DFT results

r²SCAN gives the bismuth magnesium gallium oxide BiMg2GaO6 in R3, No. 146 an energy separation ΔE to the next valence band of 0.01 eV. r2SCAN+rVV10 predicts that defect chalcopyrite cadmium indium telluride in I-4, No. 82 has an energy separation ΔE to the next valence band of 0.00 eV. r²SCAN gives the strontium phosphide SrP5 in P21, No. 4 an energy separation ΔE to the next valence band of 0.01 eV. r2SCAN+rVV10 gives C22H42 in P-1, No. 2 an energy separation ΔE to the next valence band of 0.31 eV. r²SCAN gives the bismuth chromium oxide Bi14CrO24 in P1, No. 1 an energy separation ΔE to the next valence band of 0.00 eV. r²SCAN predicts that KScW2O8 in C2/c has an energy separation ΔE to the next valence band of 0.08 eV. r²SCAN predicts that the potassium terbium dysprosium oxide K3Tb2DyO6 in C2/m, No. 12 has an energy separation ΔE to the next valence band of 0.00 eV. r²SCAN gives the potassium cadmium rhodium fluoride KCdRhF6 in Imma, No. 74 an energy separation ΔE to the next valence band of 0.03 eV. r²SCAN gives CaPbTeO6 in P312, No. 149 an energy separation ΔE to the next valence band of 0.07 eV. r²SCAN predicts that Ta2O2(SO4)3 in Pna21, No. 33 has an energy separation ΔE to the next valence band of 0.00 eV. r2SCAN+rVV10 gives FrBr2 in I4/mmm an energy separation ΔE to the next valence band of 0.14 eV. r2SCAN+rVV10 gives RbKCa2Sb2 in P4mm an energy separation ΔE to the next valence band of 0.04 eV. r2SCAN+rVV10 gives KNbPSe5 in C2/m an energy separation ΔE to the next valence band of 0.69 eV. r2SCAN+rVV10 gives Rb2Tl3Br5 in C2/m an energy separation ΔE to the next valence band of 0.02 eV. r2SCAN+rVV10 gives Ba2HgTe2F2 in P-4m2 an energy separation ΔE to the next valence band of 0.00 eV. r2SCAN+rVV10 gives antimony trioxide in C2/m, No. 12 an energy separation ΔE to the next valence band of 0.35 eV. r2SCAN+rVV10 predicts that AsP3 in R3m, No. 160 has an energy separation ΔE to the next valence band of 0.90 eV. r2SCAN+rVV10 predicts that C24H34N4NiS4 in P-1, No. 2 has an energy separation ΔE to the next valence band of 0.10 eV. r2SCAN+rVV10 gives ordered Ba0.5Ca0.5Se in P4/nmm, No. 129 an energy separation ΔE to the next valence band of 0.00 eV. r2SCAN+rVV10 predicts that the cesium rubidium gold phosphide Cs2Rb3AuP2 in P63/mmc, No. 194 has an energy separation ΔE to the next valence band of 0.06 eV. r2SCAN+rVV10 gives C12H10N2O7S2Zn2 in P-1, No. 2 an energy separation ΔE to the next valence band of 0.00 eV. r²SCAN gives tritin tetroxide in Pbam, No. 55 an energy separation ΔE to the next valence band of 0.00 eV. r²SCAN gives TlGaP2S7 in C2, No. 5 an energy separation ΔE to the next valence band of 0.17 eV. r²SCAN predicts that monazite-type LaAsO4 in P21/c has an energy separation ΔE to the next valence band of 0.07 eV. r²SCAN gives Ag2SiS3 in C2/c, No. 15 an energy separation ΔE to the next valence band of 0.60 eV. r²SCAN predicts that Ag3SeF in P21/c has an energy separation ΔE to the next valence band of 0.01 eV. r²SCAN gives double perovskite strontium aluminum tantalate in Fm-3m, No. 225 an energy separation ΔE to the next valence band of 0.00 eV. r2SCAN+rVV10 predicts that the cesium thallium indium chloride Cs3Tl2InCl6 in C2/m, No. 12 has an energy separation ΔE to the next valence band of 0.61 eV. r2SCAN+rVV10 predicts that TlInCl2 in Amm2 has an energy separation ΔE to the next valence band of 1.73 eV. r²SCAN predicts that Na5Pr4Ge4O16F in I-4, No. 82 has an energy separation ΔE to the next valence band of 0.00 eV. r²SCAN gives CsTl2CdF5 in Immm an energy separation ΔE to the next valence band of 0.34 eV. r2SCAN+rVV10 predicts that SiH in P-3m1, No. 164 has an energy separation ΔE to the next valence band of 0.00 eV.